Simulation summary

With LAK on r2SCAN geometries, we obtain for a Ga atom (neighbours O at 1.83, 1.87 and 1.88 Å; H at 1.66 Å; nearest metal Ga at 2.95 Å; 1.66 Å from the defect) at an O vacancy holding one H (charge 0; as H on metal; the missing O was bonded to 1 In, 1 Ga and 2 Zn; nearest metals Ga at 1.9 Å, Zn at 2.0 Å, In at 2.2 Å, Zn at 2.7 Å and Ga at 3.5 Å) in amorphous InGaZnO4 of low density (5.53 g/cm³) (remark: a learned potential made the glass; it may ionize in a larger cell; this form is never the stable one in HSE06) a s contribution to the local spin moment in the PAW sphere of 0.006 electrons, a spin-up minus spin-down p occupancy of the atom's PAW sphere of 0.008 electrons and an atomic d spin population ρ_d within the PAW radius of 0.002 electrons.

With optB86b-vdW on r2SCAN geometries, we obtain for Ag migration by the vacancy mechanism in Ti2N (space group P42/mnm) (on Ti's site, paired with a vacancy of Ti) (remark: the same calculation in r2SCAN missed its lab check) an activation energy of diffusion at a fixed vacancy concentration of 1.63 eV.

Calculations on a Ga atom (with a share of the trapped electrons; neighbours O at 1.82, 1.88 and 1.91 Å; nearest metal Ga at 2.63 Å; 1.57 Å from the defect) at an O vacancy (charge 0; the missing O was bonded to 1 In and 2 Ga; nearest metals Ga at 1.6 Å, Ga at 1.7 Å, In at 2.0 Å, Ga at 3.0 Å and Ga at 3.3 Å) in amorphous phase of In-Ga-Zn-O with 1:4:1 cation stoichiometry with LAK on r2SCAN geometries (remark: such values missed their lab check; a learned potential made the glass; the sign means little, as η is near 1) yield a ⁷¹Ga C_Q of 15.3 MHz and a quadrupole asymmetry parameter η of 0.97.

With ωB97M-V//r2SCAN+rVV10, we obtain for the reaction O-H* + CCTBA → O-Co2(CO)6(C6H10·H)* (CCTBA = dicobalt hexacarbonyl tert-butylacetylene) on amorphous SiO2 with 4.1 OH per nm² (1.45 nm² cell) (remark: r2SCAN+rVV10 missed its lab check on barriers; its electronic state is in doubt; one patch of a glass that a learned potential made; the reference surface relaxed to a lower form; the slab has a lower form) an apparent activation energy relative to the separated reactants of 0.09 eV.

Calculations on interstitial O in amorphous In-Ga oxide (In:Ga = 2:1) (charge 0, as a peroxide ion, with O bonded to Ga at 1.98 Å, In at 2.30 Å, In at 2.32 Å, and O bonded to Ga at 2.13 Å, In at 2.13 Å) with r2SCAN (remark: a learned potential made the glass) yield a d_O–O of 1.469 Å, a harmonic frequency of the defect's highest localized mode with the host clamped of 886 cm^-1 and an avg. Bader charge per atom of that O of -0.71 e.

Calculations on self-trapped holes (a peroxide at charge +2) in amorphous In-Ga-Zn oxide (In:Ga:Zn = 4:2:3) (on atoms within a few Å of an O site at the top of the valence band, originally bonded to Ga at 1.83 Å, Zn at 1.89 Å, Zn at 1.92 Å) with r2SCAN (remark: a learned potential made the glass; not checked against measurements, and a related check on crystals missed; one site in one model; the holes would rather be in the valence band) yield an E_CBM - E(2+/0) of 1.22 eV and an E(2+/0) - E_VBM of -0.20 eV.

Calculations on the etch step *OH + *OH → *O + H2O(g) (H2O forming from OH and a neighbouring OH; once the site has reacted with 2 HCl) on bare MgO(100) slab (1.41 nm² cell) with rev-vdW-DF2//r2SCAN+rVV10 (remark: not checked against measurements; includes a rearrangement after desorption) yield a desorption energy of the gas-phase product of -0.05 eV.

With r2SCAN+rVV10, we obtain for antipolar o-HfO2 (Pbca) with 18.8% Sc cation substitution compensated by 4.69% vacancies on the O sublattice (stress-free, one quasi-random Hf26Sc6O61 cell) (remark: not checked against measurements) a shortest cell edge in the pseudocubic setting of 5.010 Å, an intermediate pseudocubic lattice constant of 5.062 Å and a max(a_pc, b_pc, c_pc) of 5.171 Å.

Calculations on the gas-phase dissociative electron attachment e⁻ + C2F5CN → CF3CFCN⁻ + F (parent molecule: pentafluoropropionitrile) with B2GP-PLYP-D3(BJ)//ωB97X-D3(BJ) (remark: not checked against measurements) yield a minimum energy thermochemically required for the reaction at 0 K of 1.82 eV.

Calculations on the Σ9 (552)/(-1-12)[1-10] asymmetric tilt grain boundary in CsCl-type RuAl with LDA + Landauer transport (remark: the same calculation in r2SCAN missed its lab check on pure metals' clean boundaries; its magnetic state is unsure) yield an AR_↑ of 2.52 fΩ m² and a specific resistance of the spin-down channel of 2.52 fΩ m².

With r2SCAN + T-matrix and Boltzmann transport, we obtain for Li on Al's site in zinc-blende AlAs (space group F-43m) (charge -2, no free-carrier scattering, 1e20 defects/cm³, 300 K, relaxation-time approximation) (remark: this method missed its lab check on dopants that give free carriers; the defect's scattering is probably a little low; the change in the bonds probably reaches beyond the atoms calculated) a phonon frequency f_50 at 50% of the accumulated κ_ph of 1.6 THz and a cutoff phonon mean free path for 50% accumulation of κ_lat of 380 nm.

Calculations on gaseous SiH(OMe)2 (name: hydridodimethoxosilicon) with ωB97M-V//ωB97X-D3(BJ) (remark: not checked against measurements) yield a vertical ionization energy of 7.57 eV, an adiabatic IP of 6.23 eV, a VEA of 0.47 eV, an electron affinity E(optimized neutral) − E(optimized anion) of 1.37 eV and a vertical detachment energy of the anion of 2.05 eV.